At the RPBE level, neutral antisite germanium on the antimony sublattice (next to 6 Te) in a sheet of GeSb$_{2}$Se$_{2}$Te$_{2}$ (periodic cell with 28 atoms) shows a net spin magnetization integrated over the cell of 1 μ_B and a maximum spin magnetic moment on a single atom of 0.125 μ_B.

At the revPBE+D3(BJ) level, the (10-10) surface of In [P63/mmc] (14.5 Å film) shows a surface energy per unit area of 0.66 J/m2. Measurements on In (phase not stated) find a mean surface energy of 0.674 J/m² (high temperature, printed temperature unit doubtful).

At the PBE+D3 level, Mg$_{2}$Zn$_{3}$O$_{5}$ [R3m] shows a computed width of the largest electronic gap close to E$_{F}$ of 1.374 eV and a computed HOMO-LUMO energy gap ΔE$_{HL}$ of 1.374 eV. Experimentally, Zn0.6Mg0.4O (alloy, wurtzite, P63mc) has an optical gap of 4.35 eV (film, 298 K, approximate, excitonic absorption edge, barrier layers, optical transmittance).

At the PBEsol level, the (100) Mg$_{3}$F$_{2}$Br$_{4}$ surface [I4/mmm] (15.4 Å thick film) shows a computed lowest direct bandgap of 3.470 eV.

According to PET-OMAD-S (machine-learned potential), the (100) RuCuAl$_{4}$ surface [I422] (5.9 Å thick film) has a surface energy per unit area of 1.85 J/m2.

According to LDA, WMoO$_{6}$ [Amm2] (remark: doubtful: the gap is so narrow that the bands may be crossed or inverted) has a computed VBM–CBM gap of 0.07 eV.

At the HSE06@PBE level, the (11$\bar{2}$0) MgCdTe$_{2}$ surface [P3m1] (9.2 Å thick film) shows an electron affinity (EA) of 3.34 eV.

At the PBE level, Zr$_{4}$NiPd$_{3}$Sn$_{4}$ [P$\bar{4}$3m] shows a longitudinal acoustic velocity (polycrystalline average) of 4.992 km/s, a polycrystalline transverse sound velocity of 2.732 km/s and a θ$_{D}$ from the mean sound velocity of 327.8 K.

According to PBEsol, Hg substituting for Al in ScGaAlN3 [I4mm] (under -2% of biaxial strain in the (001) plane, 1 in 5) has a lattice parameter along the a axis of 2.987 Å, a lattice constant c of 13.38 Å, a mean dopant–neighbour distance over the 6 closest atoms of 2.331 Å and a volume change per atom of 4.169 %.

According to r2SCAN, TiVO$_{4}$ [P$\bar{4}$2$_{1}$m] has a density of states within about 0.4 eV of the Fermi energy of 0.350 states/eV per atom, a spin polarization ratio near the Fermi energy of 99.52 % and a maximum spin magnetic moment on a single atom of 0.805 μ_B.

According to SevenNet-l3i5 (machine-learned potential), the (11$\bar{2}$0) FeCoSi$_{4}$ surface [R$\bar{3}$m] (5.7 Å thick film) has a surface energy per unit area of 1.76 J/m2.

At the HSEsol level, the (001) surface of Mg4Sb2O [I4/mmm] (7.2 Å film) (remark: doubtful) shows an electron work function of 4.59 eV.

At the rVV10 level, Ge4SSe3 [Pm] shows a K$_{0}$ of 28 GPa.

According to r2SCAN, Ga$_{2}$AlIn$_{3}$P$_{4}$As$_{2}$ [Cm] has an average electron effective mass of 0.10 mₑ.

According to LDA, TaNbC$_{2}$ [P4/mmm] (remark: doubtful) has a density of states within about 0.4 eV of the Fermi energy of 0.325 states/eV per atom.

At the PBEsol level, the (11$\bar{2}$0) In$_{2}$AlP$_{3}$ surface [P3m1] (6.1 Å thick film) shows a mean nearest-neighbour distance of 2.433 Å, a film thickness (nucleus to nucleus) of 4.654 Å and a separation of the closest pair of atoms of 2.321 Å.

At the SevenNet-l3i5 (machine-learned potential) level, the (10$\bar{1}$0) InGa$_{5}$As$_{6}$ surface [P31m] (12.1 Å thick film) shows a surface energy per unit area of 0.47 J/m2.

At the PBE+D3(BJ) level, a neutral tantalum vacancy in TaNbTe$_{4}$ [P$\bar{6}$m2] (periodic cell with 24 atoms) shows a density of states within about 0.4 eV of the Fermi energy of 0.615 states/eV per atom.

According to LDA, the (010) surface of PdSn [Pnma] (4.0 Å film) has an electron work function of 4.70 eV.

According to PBEsol, LaScNb2O8 [Cm] (remark: doubtful) has an average electron effective mass of 1.47 mₑ.

At the LDA level, the (0001) hexagonal Na$_{3}$Bi surface [P6$_{3}$/mmc] (19.3 Å thick film) shows an ionisation energy of 2.59 eV.

At the PBEsol level, Zn$_{5}$S$_{3}$Te$_{2}$ [C2] shows a separation of the closest pair of atoms of 2.333 Å.

According to PBE, cubic Laves phase SrPd$_{2}$ has a lattice parameter along the a axis of 7.933 Å. Measurements on it find a = 7.8 Å (Cu2Mg type (C15), X-ray diffraction).

According to PBE+D3(BJ), a neutral copper interstitial defect in W$_{3}$MoSe$_{8}$ [P$\bar{6}$m2] (periodic cell with 36 atoms) has a maximum change in position of a host atom of 0.196 Å.

According to LDA, a sheet of CaH2O2 [P-3m1] (2 layers) has a computed VBM–CBM gap of 3.99 eV.

According to optB88-vdW, iodine at the tellurium position in PbSnSe$_{2}$Te [R3m] (on 1 of 7 sublattice sites) has a density of states within about 0.4 eV of the Fermi energy of 0.492 states/eV per atom.

According to PBE+D3, neutral antisite sulfur on the selenium sublattice in LuNaSSe [I4$_{1}$md] (32-atom cell, μ$_{i}$ = μ$_{i}$(pure element)) (remark: doubtful: it includes the strain energy of another functional's geometry) has a defect formation enthalpy ΔH$_{f}$ of -0.54 eV.

According to r2SCAN, K$_{2}$HfF$_{6}$ [C2/c] (remark: doubtful: it includes the strain energy of another functional's geometry) has a ΔE$_{f}$ of -3.76 eV/atom.

At the PBEsol level, Al$_{2}$B$_{4}$PN$_{5}$ [C222] shows a lattice parameter along the a axis of 4.031 Å, a lattice constant b of 12.28 Å and a lattice constant c of 4.024 Å.

At the LDA level, Cl substituting for S (site 2 of 2) in TaS2 [R-3m] (1 in 16) shows a density of states within about 0.4 eV of the Fermi energy of 0.469 states/eV per atom.

According to PBE, oxygen at the nitrogen position in ScInN$_{2}$ [R$\bar{3}$m] (+1.2% (0001) biaxial strain ({111} of the parent cubic lattice), 1 out of 14 replaced) (remark: doubtful: it includes the strain energy of another functional's geometry) has a ΔE$_{sub}$ of -1.61 eV.

At the MACE-MPA-0 (machine-learned potential) level, carbon at the nitrogen position (site 1 of 3) in Al$_{4}$N$_{3}$P [Pm] (at a (001) biaxial strain of +1.5% (ordered structure's axes), site fraction 1/12) shows a ΔE$_{sub}$ of 2.80 eV.